Computed values

| formula | symmetry | theory | remark | result |
|---|---|---|---|---|
| trigonal ordered Cs$_{1.5}$K$_{0.5}$CrO$_{4}$ | P-3m1, no. 164 | DFT (r2SCAN) | - | shortest Cr–O bond length 1.62 Å; shortest K–O bond length 2.69 Å; shortest Cs–O bond length 2.95 Å |
| monoclinic PdN$_{2}$F$_{3}$ | C2/m, no. 12 | r²SCAN+rVV10 | - | bulk modulus 23 GPa |
| Ti2Cr3Fe | R-3m | DFT (r2SCAN) | - | 3d-projected electron count per Ti site in the occupied bands 2.8; mean energy of the filled titanium 3d states measured from the Fermi level -1.58 eV; 3d-projected electron count per Cr site in the occupied bands 5.3; mean energy of the filled chromium 3d states measured from the Fermi level -1.93 eV; 3d-projected electron count per Fe site in the occupied bands 6.7; mean energy of the filled iron 3d states measured from the Fermi level -2.53 eV |
| tetragonal ordered Hf$_{0.25}$Ti$_{0.75}$Zn | P4/mmm, no. 123 | DFT (r2SCAN) | - | bulk modulus 122 GPa |
| rhombohedral Nb$_{6}$Ba$_{7}$O$_{21}$ | R-3m, no. 166 | DFT (r2SCAN) | - | bulk modulus 137 GPa |
| triclinic C$_{16}$H$_{10}$Br$_{2}$F$_{4}$N$_{6}$O$_{2}$ | P-1, no. 2 | r²SCAN+rVV10 | - | shortest H–N bond length 1.01 Å; shortest C–H bond length 1.08 Å; shortest C–O bond length 1.24 Å; shortest C–F bond length 1.33 Å; shortest C–N bond length 1.33 Å; nearest-neighbour spacing d(C–C) 1.39 Å |
| orthorhombic CrGe$_{2}$ | Pnma, no. 62 | DFT (r2SCAN) | metallic, and in good metals electrons carry most of the heat | K/G 1.01; P-wave velocity V$_{P}$ 5.08 km s⁻¹; shear-wave speed c$_{s}$ 3.32 km s⁻¹; average sound velocity 3.64 km s⁻¹; Debye temperature (Θ$_{D}$) 434 K; minimum phonon thermal conductivity 1.0 W/m·K |
| rhombohedral Cu$_{3}$K$_{3}$P$_{2}$ | R-3m, no. 166 | r²SCAN shifted to the HSE06 gap | - | long-wavelength index of refraction 2.60; high-frequency dielectric constant 6.78; optical constant n at 589 nm 3.33; long-wavelength birefringence 0.248; birefringence value (Δn) at λ = 589 nm 0.899; direct absorption onset at α = 1 μm⁻¹ 2.10 eV |